Calculated properties

| formula | symmetry | case | functional | result | experimental value |
|---|---|---|---|---|---|
| CrMo5Zr2N8 | P2/m, no. 10 | under biaxial strain of +3.6% in the (001) plane | PET-OMat-S (machine-learned potential) | volume 10.9 Å³/atom | - |
| CoKCs2F5 | P4/mbm, no. 127 | - | PBE+U | maximum site-projected spin moment 2.730 μB | - |
| MnCl2 | C2/m, no. 12 | (001) biaxial strain, ε_∥ = -3%, ε_⊥ = 0 | rev-vdW-DF2 | calculated VBM–CBM gap 1.44 eV | - |
| α-quartz SiO2 | P3221, no. 154 | under biaxial strain of +1.5% in the (11-20) plane | r2SCAN+D3(BJ) | calculated VBM–CBM gap 6.43 eV | unstrained SiO2 (quartz, P3121): band gap 9.0 eV (approximate) |